Calculated properties

DFT-r2SCAN run on cubic Sn3Y finished: lowest zone-centre optic mode frequency (negative when imaginary) = 63.32 cm-1
PBEsol+DMFT run on Au2Ta5V (space group P-4m2) finished: calculated Eg = 0.0 eV
r2SCAN+D3(BJ) run on Hf2S3Te (space group C2/m), uniaxially strained by -1% along [010] finished: mean atomic volume = 24 A^3/atom
r2SCAN+SOC run on Cu4Pd5 (space group I4/mmm), biaxial ε∥ = +2%, (100) plane finished: electronic density of states near the Fermi level (within about 0.2 eV) = 0.699 states/eV per atom